At the transition-state theory on HSE06-D3(BJ)//r2SCAN+rVV10 level, the reaction Ru(tmm)(CO)3 → Ru(tmm)(CO)2* + CO (Ru(tmm)(CO)3 = tricarbonyl(trimethylenemethane)ruthenium) at a full inhibitor layer of HCOOH (bound by HCOOH + OH* → CHO2* + H2O; 4.1 per nm²), less one molecule per cell, on amorphous SiO2 surface bearing 4.1 OH groups per nm² (surface cell area 1.45 nm², p = 10 Pa) (remark: not checked against measurements; one patch of a glass that a learned potential made; the slab has a lower form; with estimated vibrations) shows a log10 of the rate constant of the reaction from the adsorbed state in s⁻¹ (250 °C) of -5.6.